{"compound": "ordered Mg0.25Cd0.25Zn0.5S", "space_group": "I-42m", "method": "PBEsol, with the gap widened to HSE06's", "high-frequency dielectric constant with the band gap corrected to the HSE06 value": 4.8, "static relative permittivity ε_r with the bandgap opened to match HSE06": 8.1}